Task: estimate the r2SCAN+rVV10 result for Sr2ZnBiP (space group P21/m).
Answer: rms displacement of Sr along the a axis at 298 K 0.132 Å, u_rms(Sr) along b at 298 K 0.105 Å, √⟨u_c²⟩ of Sr at 298 K 0.110 Å, rms displacement of Zn along the a axis at 298 K 0.111 Å, u_rms(Zn) along b at 298 K 0.118 Å and √⟨u_c²⟩ of Zn at 298 K 0.135 Å

Task: estimate the DFT-r2SCAN result for La3Pt4Zn4 (space group Immm).
Answer: rms displacement of Zn along the a axis at 298 K 0.112 Å, u_rms(Zn) along b at 298 K 0.110 Å and √⟨u_c²⟩ of Zn at 298 K 0.111 Å

Q: What does r2SCAN+U give for triclinic NiCa2Te4O10Cl2 (space group P-1, No. 2)?
A: The rms displacement of Ca along the a axis at 298 K is 0.093 Å, the u_rms(Ca) along b at 298 K is 0.097 Å, the √⟨u_c²⟩ of Ca at 298 K is 0.108 Å, the rms displacement of Ni along the a axis at 298 K is 0.079 Å, the u_rms(Ni) along b at 298 K is 0.111 Å and the √⟨u_c²⟩ of Ni at 298 K is 0.086 Å.

Task: estimate the DFT-r2SCAN result for monoclinic Y2MoO6 (yttrium molybdenum oxide) (space group C2/c, No. 15).
Answer: rms displacement of O along the a axis at 298 K 0.086 Å, u_rms(O) along b at 298 K 0.087 Å and √⟨u_c²⟩ of O at 298 K 0.087 Å

Q: What does r2SCAN+U give for rhombohedral LaMo3B4O12 (space group R32, No. 155)?
A: The √⟨u_c²⟩ of La at 298 K is 0.088 Å, the u_rms,⊥c(La, 298 K) is 0.086 Å, the √⟨u_c²⟩ of Mo at 298 K is 0.079 Å, the u_rms,⊥c(Mo, 298 K) is 0.062 Å, the √⟨u_c²⟩ of B at 298 K is 0.091 Å and the u_rms,⊥c(B, 298 K) is 0.073 Å.

Task: estimate the r2SCAN+rVV10 result for Na3ErCl6 (space group P21/c).
Answer: rms displacement of Na along the a axis at 298 K 0.180 Å, u_rms(Na) along b at 298 K 0.153 Å, √⟨u_c²⟩ of Na at 298 K 0.214 Å, rms displacement of Er along the a axis at 298 K 0.127 Å, u_rms(Er) along b at 298 K 0.116 Å and √⟨u_c²⟩ of Er at 298 K 0.126 Å

Task: estimate the r2SCAN+U result for orthorhombic CaMo2O4 (calcium molybdenum oxide) (space group Pmmn, No. 59).
Answer: rms displacement of Ca along the a axis at 298 K 0.093 Å, u_rms(Ca) along b at 298 K 0.069 Å, √⟨u_c²⟩ of Ca at 298 K 0.086 Å, rms displacement of Mo along the a axis at 298 K 0.069 Å, u_rms(Mo) along b at 298 K 0.066 Å and √⟨u_c²⟩ of Mo at 298 K 0.063 Å

Q: What does DFT-r2SCAN give for tetragonal Sc5Sb4S (space group I4/mmm, No. 139)?
A: The √⟨u_c²⟩ of Sc at 298 K is 0.094 Å, the u_rms,⊥c(Sc, 298 K) is 0.129 Å, the √⟨u_c²⟩ of Sb at 298 K is 0.083 Å, the u_rms,⊥c(Sb, 298 K) is 0.081 Å, the √⟨u_c²⟩ of S at 298 K is 0.079 Å and the u_rms,⊥c(S, 298 K) is 0.119 Å.

Q: What does r2SCAN+U give for tetragonal Ba2CrWO6 (barium chromium tungsten oxide) (space group I4/mmm, No. 139)?
A: The √⟨u_c²⟩ of O at 298 K is 0.099 Å and the u_rms,⊥c(O, 298 K) is 0.089 Å.

Task: estimate the DFT-r2SCAN result for 3R-CaGe2 (space group R-3m).
Answer: √⟨u_c²⟩ of Ca at 298 K 0.085 Å, u_rms,⊥c(Ca, 298 K) 0.101 Å, √⟨u_c²⟩ of Ge at 298 K 0.085 Å and u_rms,⊥c(Ge, 298 K) 0.088 Å

Task: estimate the r2SCAN+rVV10 result for tetragonal SnBa2CsS4Cl (space group I4/mcm, No. 140).
Answer: √⟨u_c²⟩ of S at 298 K 0.109 Å, u_rms,⊥c(S, 298 K) 0.128 Å, √⟨u_c²⟩ of Cl at 298 K 0.133 Å and u_rms,⊥c(Cl, 298 K) 0.124 Å

Q: What does r2SCAN+rVV10 give for rhombohedral RbNa2Au3As2 (rubidium sodium gold arsenide) (space group R-3m, No. 166)?
A: The √⟨u_c²⟩ of Rb at 298 K is 0.129 Å, the u_rms,⊥c(Rb, 298 K) is 0.143 Å, the √⟨u_c²⟩ of Na at 298 K is 0.146 Å, the u_rms,⊥c(Na, 298 K) is 0.187 Å, the √⟨u_c²⟩ of Au at 298 K is 0.133 Å and the u_rms,⊥c(Au, 298 K) is 0.132 Å.

Task: estimate the DFT-r2SCAN result for B-V2O5.
Answer: rms displacement of V along the a axis at 298 K 0.065 Å, u_rms(V) along b at 298 K 0.063 Å, √⟨u_c²⟩ of V at 298 K 0.062 Å, rms displacement of O along the a axis at 298 K 0.074 Å, u_rms(O) along b at 298 K 0.078 Å and √⟨u_c²⟩ of O at 298 K 0.081 Å

Task: estimate the DFT-r2SCAN result for tetragonal Nb-Co-Ni compound Nb4CoNi (space group I422, No. 97).
Answer: √⟨u_c²⟩ of Nb at 298 K 0.069 Å, u_rms,⊥c(Nb, 298 K) 0.074 Å, √⟨u_c²⟩ of Co at 298 K 0.059 Å, u_rms,⊥c(Co, 298 K) 0.075 Å, √⟨u_c²⟩ of Ni at 298 K 0.060 Å and u_rms,⊥c(Ni, 298 K) 0.072 Å

Q: What does r2SCAN+rVV10 give for rhombohedral FrRb2Au3Sb2 (francium rubidium gold antimonide) (space group R-3m, No. 166)?
A: The √⟨u_c²⟩ of Sb at 298 K is 0.134 Å and the u_rms,⊥c(Sb, 298 K) is 0.155 Å.

Task: estimate the DFT-r2SCAN result for orthorhombic Mn-Sn compound Mn3Sn2 (space group Pnma, No. 62).
Answer: rms displacement of Mn along the a axis at 298 K 0.087 Å, u_rms(Mn) along b at 298 K 0.078 Å, √⟨u_c²⟩ of Mn at 298 K 0.092 Å, rms displacement of Sn along the a axis at 298 K 0.088 Å, u_rms(Sn) along b at 298 K 0.093 Å and √⟨u_c²⟩ of Sn at 298 K 0.087 Å

Task: estimate the r2SCAN+rVV10 result for monoclinic Sc4GeTe4 (space group C2/m, No. 12).
Answer: rms displacement of Te along the a axis at 298 K 0.089 Å, u_rms(Te) along b at 298 K 0.089 Å and √⟨u_c²⟩ of Te at 298 K 0.089 Å

Task: estimate the r2SCAN+rVV10 result for SiSe2 (space group P21/c).
Answer: rms displacement of Si along the a axis at 298 K 0.149 Å, u_rms(Si) along b at 298 K 0.131 Å, √⟨u_c²⟩ of Si at 298 K 0.112 Å, rms displacement of Se along the a axis at 298 K 0.159 Å, u_rms(Se) along b at 298 K 0.141 Å and √⟨u_c²⟩ of Se at 298 K 0.133 Å

Task: estimate the DFT-r2SCAN result for rhombohedral LiPF6 (space group R-3, No. 148).
Answer: √⟨u_c²⟩ of Li at 298 K 0.138 Å, u_rms,⊥c(Li, 298 K) 0.140 Å, √⟨u_c²⟩ of P at 298 K 0.093 Å, u_rms,⊥c(P, 298 K) 0.099 Å, √⟨u_c²⟩ of F at 298 K 0.127 Å and u_rms,⊥c(F, 298 K) 0.130 Å

Task: estimate the r2SCAN+rVV10 result for monoclinic Cs5TlCl6 (cesium thallium chloride) (space group C2/m, No. 12).
Answer: rms displacement of Cs along the a axis at 298 K 0.193 Å, u_rms(Cs) along b at 298 K 0.194 Å, √⟨u_c²⟩ of Cs at 298 K 0.195 Å, rms displacement of Tl along the a axis at 298 K 0.196 Å, u_rms(Tl) along b at 298 K 0.194 Å and √⟨u_c²⟩ of Tl at 298 K 0.198 Å

Q: What does DFT-r2SCAN give for samsonite (MnAg4Sb2S6)?
A: The rms displacement of Ag along the a axis at 298 K is 0.182 Å, the u_rms(Ag) along b at 298 K is 0.153 Å, the √⟨u_c²⟩ of Ag at 298 K is 0.200 Å, the rms displacement of Mn along the a axis at 298 K is 0.122 Å, the u_rms(Mn) along b at 298 K is 0.123 Å and the √⟨u_c²⟩ of Mn at 298 K is 0.125 Å.

Task: estimate the DFT-r2SCAN result for tetragonal GaAgSiS4 (space group I-4, No. 82).
Answer: √⟨u_c²⟩ of Ag at 298 K 0.153 Å, u_rms,⊥c(Ag, 298 K) 0.149 Å, √⟨u_c²⟩ of Ga at 298 K 0.107 Å, u_rms,⊥c(Ga, 298 K) 0.100 Å, √⟨u_c²⟩ of Si at 298 K 0.095 Å and u_rms,⊥c(Si, 298 K) 0.099 Å

Q: What does DFT-r2SCAN give for tetragonal Y3C4 (yttrium carbide) (space group P4/mnc, No. 128)?
A: The √⟨u_c²⟩ of Y at 298 K is 0.070 Å, the u_rms,⊥c(Y, 298 K) is 0.066 Å, the √⟨u_c²⟩ of C at 298 K is 0.096 Å and the u_rms,⊥c(C, 298 K) is 0.080 Å.

Q: What does r2SCAN+rVV10 give for monoclinic Cs3Sr2PaS6 (cesium strontium protactinium sulfide) (space group C2/m, No. 12)?
A: The rms displacement of Pa along the a axis at 298 K is 0.082 Å, the u_rms(Pa) along b at 298 K is 0.081 Å, the √⟨u_c²⟩ of Pa at 298 K is 0.087 Å, the rms displacement of S along the a axis at 298 K is 0.106 Å, the u_rms(S) along b at 298 K is 0.106 Å and the √⟨u_c²⟩ of S at 298 K is 0.106 Å.